Simulation summary

Calculations on the ligand redistribution NbCl5(g) + Al(C2H5)3(g) → Nb(C2H5)Cl4(g) + Al(C2H5)2Cl(g) with ωB97X-D3(BJ) yield a Nb–C internuclear separation for the new bond in the first-listed product of 2.14 Å, a MBO of the newly formed Nb–C bond in product 1 of 1.08, a Nb Hirshfeld charge (first product) of 0.74 e, a new Al–Cl bond length in the second product of 2.11 Å, a Mayer bond order between the newly bonded Al and Cl atoms in the second product of 1.14 and a Hirshfeld partial charge q(Al) in the second product of 0.56 e. Calculations on the initial complex of Nb(CH3)3Cl2 with AlCl3 on the gas-phase ligand-exchange pathway to Nb(CH3)2Cl3 + Al(CH3)Cl2 (singlet spin state) with ωB97X-D3(BJ) yield a Nb–C separation for the bond that undergoes scission in the reaction of 2.12 Å, a MBO(Nb–C) for the bond broken during the reaction of 1.18, an Al–Cl separation for the bond that undergoes scission in the reaction of 2.18 Å, a MBO(Al–Cl) for the bond broken during the reaction of 0.85, a distance between the Nb and Cl atoms that become bonded in the reaction of 2.79 Å and a MBO of the Nb–Cl bond that forms in the reaction of 0.41. Calculations on the protolytic elimination of CH4 from Nb(CH3)3Cl2 + HCl to form Nb(CH3)2Cl3 in the gas phase with ωB97X-D3(BJ) yield a R_Nb–C (reacting bond in reactant 1) of 2.13 Å, a Mayer bond order (MBO) of the reactive Nb–C bond in the first reactant of 1.13, an atomic charge of Nb in the first reactant from Hirshfeld population analysis of 0.79 e, an internuclear distance of the reacting H–Cl bond in the second reactant of 1.28 Å and a Mayer's bond order for the reacting hydrogen-chlorine bond in the second-listed reactant of 0.99. With PBE0-D3(BJ), we obtain for gaseous Nb(iPr)Cl4 a coordination bond length Nb-C, central atom to ligand of 2.159 Å, a min. d(Nb-Cl) (central atom–ligand) of 2.264 Å, a longest niobium-chlorine distance from centre to ligand of 2.324 Å, a partial charge on the central Nb from IAO population analysis of 1.30 e and a Bader charge of the central Nb atom of 2.31 e. Calculations on the ligand redistribution NbF5(g) + Zn(C2H5)2(g) → Nb(C2H5)F4(g) + Zn(C2H5)F(g) with ωB97X-D3(BJ) yield a Nb–C internuclear separation for the new bond in the first-listed product of 2.12 Å, a MBO of the newly formed Nb–C bond in product 1 of 1.07, a Nb Hirshfeld charge (first product) of 1.04 e, a new Zn–F bond length in the second product of 1.76 Å, a Mayer bond order between the newly bonded Zn and F atoms in the second product of 0.79 and a Hirshfeld partial charge q(Zn) in the second product of 0.56 e. With PBE0-D3(BJ), we obtain for gaseous Nb(tBu)Cl4 a coordination bond length Nb-C, central atom to ligand of 2.167 Å, a min. d(Nb-Cl) (central atom–ligand) of 2.272 Å, a longest niobium-chlorine distance from centre to ligand of 2.318 Å, a partial charge on the central Nb from IAO population analysis of 1.30 e and a Bader charge of the central Nb atom of 2.31 e. With ωB97X-D3(BJ), we obtain for gaseous NbEtCl4⁺ (doublet, cation of: tetrachloro(ethyl)niobium) a distance from central Nb to ligand C of 2.735 Å, a distance from central Nb to ligand Cl of 2.211 Å, a smallest C–Nb–Cl valence angle of 79 deg, a widest angle at niobium between Nb–C and Nb–Cl bonds of 179 deg, a smallest chlorine–niobium–chlorine angle of 100 deg and a largest Cl–Nb–Cl bond angle of 117 deg.